First-principles data

| formula | space group | system | measured | theory | result |
|---|---|---|---|---|---|
| MgLaY | Cmcm | - | - | PBEsol | phonon-limited resistivity at 300 K 92 μΩ cm |
| MgO2 | Pa-3 | - | formation enthalpy -622 kJ/mol (298 K) | PBEsol | formation energy -1.8 eV/atom |
| Pb3SSnTe3 | R3m, rhombohedral | under uniaxial strain of -1% in the [0001] direction | - | r2SCAN+rVV10 | energy relative to the unstrained cell 0.409 meV/atom; uniaxial stress, positive in tension -0.423 GPa |
| ordered Ni2Ge0.5Si0.5 | P4/mmm, tetragonal | - | - | r²SCAN | lowest optical phonon at the zone centre (negative if imaginary) 146.8 cm⁻¹ |